Calculated properties

thermal ALD cycle RuCp2/purge/H2O/purge for Ru growth on Ru(10-15), doses: 10 Pa for 2 s then 100 Pa for 10 s, with 5 s purges
functional: a mean-field microkinetic model on optB88-vdW//rev-vdW-DF2 (worse than guessing on published processes)
remark: this model missed its lab check; every site acts as a step edge in the model; the precursor already loosens a ligand as it lands; the model has no sink for the precursor's carbon, so any that stays limits growth; no growth of Ru, with solid C favoured; that may be false, as this functional puts deposition too far uphill
net growth per cycle (GPC) of Ru at 100 °C: 0.00 atoms/nm²

thermal ALD of RuSi on Ru/Si-terminated CsCl-type RuSi(110) from RuCp2, then SiH3Cl, doses: 10 Pa for 2 s then 100 Pa for 10 s, with 5 s purges
functional: a mean-field microkinetic model on r2SCAN+rVV10//rev-vdW-DF2 (worse than guessing on published processes)
remark: this model missed its lab check; growth from the precursor alone may be false; the model has no sink for the precursor's carbon, so any that stays limits growth; some by-products' volatility is assumed; saturation is unsure, as dense layers rebuild the surface; no growth of RuSi, with solid SiC favoured; that may be false, as this functional puts deposition too far uphill
net growth per cycle (GPC) of Ru at 400 °C: 0.067 atoms/nm²
net growth per cycle (GPC) of Si at 400 °C: 0.10 atoms/nm²